Computed values

clean W(110) compared with amorphous SiO<sub>2</sub> with an OH density of 4.1 nm⁻², initial uptake of MoOCl4 after the inhibitor butanal (100 Pa; a full layer wherever it stays), under 10 Pa of precursor by transition-state theory on r²SCAN+rVV10 (no better than guessing on published processes) (remark: this method missed its lab check on sticking probabilities; first steps on ideal surfaces, not a film's selectivity; one patch of a glass that a learned potential made; the limits are for a further step that takes 1 s or no time; the slab has a lower form; this approach missed its lab check on selectivity; uptake on W(110) is rough) => lower bound on the orders of magnitude by which uptake is faster on W(110) than on SiO<sub>2</sub> at 400 °C -2.4, lower bound on the orders of magnitude by which uptake is faster on W(110) than on SiO<sub>2</sub> at 550 °C -4.4, upper bound of log_10(r_W(110)/r_SiO<sub>2</sub>), r = uptake rate, at 400 °C 1.8, upper bound of log_10(r_W(110)/r_SiO<sub>2</sub>), r = uptake rate, at 550 °C 2.3